CuAuBa2 (Pmc21), neutral V_Ba center (next to 4 Au and 3 Cu), 32-atom simulation cell | HSE03 | density of electronic states g(E) within roughly 0.4 eV on either side of the Fermi level 0.589 states/eV per atom
V2UO6 (P-31m), In_V center, on 1 of 6 sublattice sites | r²SCAN (remark: doubtful) | density of electronic states g(E) within roughly 0.4 eV on either side of the Fermi level 0.362 states/eV per atom | spin polarisation in the vicinity of the Fermi level 99.98 %
Co2La5Ge (Fmmm), neutral V_La center (14-fold site), 32-atom simulation cell | r²SCAN | density of electronic states g(E) within roughly 0.4 eV on either side of the Fermi level 0.886 states/eV per atom
SnGe2Si5 (P3m1), Co_Si center (site 4 of 10), on 1 of 30 sublattice sites | r2SCAN+rVV10 | density of electronic states g(E) within roughly 0.4 eV on either side of the Fermi level 0.136 states/eV per atom
YB (Cmcm), neutral H_i center, 36-atom simulation cell | r²SCAN | density of electronic states g(E) within roughly 0.4 eV on either side of the Fermi level 0.606 states/eV per atom
Ti2Ga5 (P4/mbm) | r²SCAN | density of electronic states g(E) within roughly 0.4 eV on either side of the Fermi level 0.511 states/eV per atom
AlPd5Hf (P4/mmm), Au_Pd center (12-fold site), on 1 of 20 sublattice sites | mBEEF | density of electronic states g(E) within roughly 0.4 eV on either side of the Fermi level 0.167 states/eV per atom
Pd2Sc5As (Fmmm), neutral Sc_i center, 32-atom simulation cell | HSE12s | density of electronic states g(E) within roughly 0.4 eV on either side of the Fermi level 0.607 states/eV per atom
InAg4 (I4/m), Li_Ag center, 6.25% Li-doped | r²SCAN (remark: doubtful) | density of electronic states g(E) within roughly 0.4 eV on either side of the Fermi level 0.254 states/eV per atom
TiTa2C3 (Pmmm), neutral Ta_Ti center, 48-atom simulation cell | HSE | density of electronic states g(E) within roughly 0.4 eV on either side of the Fermi level 0.262 states/eV per atom
Ba3RuFe2O9 (P-3m1), neutral O vacancy (next to 1 Fe and 1 Ru), 30-atom cell | GGA-PBEsol (remark: doubtful) | density of electronic states g(E) within roughly 0.4 eV on either side of the Fermi level 0.431 states/eV per atom | spin polarisation in the vicinity of the Fermi level 4.48 % | total spin magnetic moment of the cell 14.18 Bohr magnetons | maximum local spin moment 3.084 Bohr magnetons
Fe2MnSi (Fm-3m), Cd_Si center, on 1 of 8 sublattice sites | GGA-PBEsol | density of electronic states g(E) within roughly 0.4 eV on either side of the Fermi level 0.795 states/eV per atom | spin polarisation in the vicinity of the Fermi level 76.91 % | total spin magnetic moment of the cell 22.03 Bohr magnetons | maximum local spin moment 2.493 Bohr magnetons
RuPdCaGe2 (I-4m2) | mBEEF | density of electronic states g(E) within roughly 0.4 eV on either side of the Fermi level 0.354 states/eV per atom
Sr2Pd2Si3Ge3 (C2) | MS-PBEl | density of electronic states g(E) within roughly 0.4 eV on either side of the Fermi level 0.335 states/eV per atom
TiZr2Hf4N7 (R3m) | WC | density of electronic states g(E) within roughly 0.4 eV on either side of the Fermi level 0.331 states/eV per atom
ScNiGa4 (P21/m), Cd substituting for Ga (2-fold site), 1 in 16 | r²SCAN | density of electronic states g(E) within roughly 0.4 eV on either side of the Fermi level 0.293 states/eV per atom
LaMnSiN (P4/nmm), V substituting for Mn, 1 in 8 | GGA-PBEsol | density of electronic states g(E) within roughly 0.4 eV on either side of the Fermi level 0.455 states/eV per atom | spin polarisation in the vicinity of the Fermi level 25.20 % | total spin magnetic moment of the cell 8.589 Bohr magnetons | maximum local spin moment 1.672 Bohr magnetons
SrScP (P4/nmm), B substituting for P, 1 in 8 | TM | density of electronic states g(E) within roughly 0.4 eV on either side of the Fermi level 0.801 states/eV per atom
Y2Pd2Ga3 (C2/m) | vdW-DF-C09 | density of electronic states g(E) within roughly 0.4 eV on either side of the Fermi level 0.578 states/eV per atom
AlCr5V6 (Immm) | AM05 | density of electronic states g(E) within roughly 0.4 eV on either side of the Fermi level 0.939 states/eV per atom
Ti5Co3 (P63/mcm) | BLYP | density of electronic states g(E) within roughly 0.4 eV on either side of the Fermi level 1.210 states/eV per atom
1T-VS2 (P-3m1) | rVV10 | density of electronic states g(E) within roughly 0.4 eV on either side of the Fermi level 0.631 states/eV per atom | spin polarisation in the vicinity of the Fermi level 9.91 % | maximum local spin moment 0.561 Bohr magnetons
Hf2TiCu4Si4 (C2/m), neutral Cu-on-Si antisite (next to 6 Cu, 2 Hf and 1 Ti), 33-atom cell | GGA-PBEsol | density of electronic states g(E) within roughly 0.4 eV on either side of the Fermi level 0.429 states/eV per atom
FeSr3N3 (P63/m), neutral Li_i center, 28-atom simulation cell | SOGGA | density of electronic states g(E) within roughly 0.4 eV on either side of the Fermi level 0.412 states/eV per atom | total spin magnetic moment of the cell 0.005 Bohr magnetons | maximum local spin moment 1.910 Bohr magnetons
RuTiP (P31m), Te_P center (next to 6 Ru and 3 Ti), on 1 of 9 sublattice sites | GGA-PBEsol | density of electronic states g(E) within roughly 0.4 eV on either side of the Fermi level 0.674 states/eV per atom
HfZr3Se6Te2 (P3m1), neutral Se interstitial, 36-atom cell | optB88-vdW | density of electronic states g(E) within roughly 0.4 eV on either side of the Fermi level 0.251 states/eV per atom
Mo2Ti3Si3 (Amm2), neutral V_Ti center (8-fold site), 32-atom simulation cell | GGA-PBEsol | density of electronic states g(E) within roughly 0.4 eV on either side of the Fermi level 0.783 states/eV per atom
Al12Sr (I4/mmm) | LDA | density of electronic states g(E) within roughly 0.4 eV on either side of the Fermi level 0.428 states/eV per atom
Ni5CuSe8 (F-43m) | r2SCAN+rVV10 | density of electronic states g(E) within roughly 0.4 eV on either side of the Fermi level 0.605 states/eV per atom
Bi3SbSeTe5 (Imm2) | r²SCAN | density of electronic states g(E) within roughly 0.4 eV on either side of the Fermi level 0.554 states/eV per atom
Y6Ta12ON23 (Cm) | vdW-DF-cx | density of electronic states g(E) within roughly 0.4 eV on either side of the Fermi level 0.186 states/eV per atom
InZnY2 (Fm-3m) | MVS | density of electronic states g(E) within roughly 0.4 eV on either side of the Fermi level 0.537 states/eV per atom